Simulation summary

formula & symmetry & method & result \\
\hline
intermetallic Mo2Ir5Pt & Amm2 & r²SCAN & K_0 352 GPa \\
Tl3AtCl2 & C2/c & r2SCAN+rVV10 & V_zz(At) -9.00 ×10²¹ V/m²; EFG asymmetry parameter η at the At site 0.90; V_zz(Cl) 0.76 ×10²¹ V/m²; EFG asymmetry parameter η at the Cl site 0.52; Cl quadrupolar coupling magnitude 1.51 MHz; Cl NQR frequency ν_NQR (highest line) 0.787 MHz \\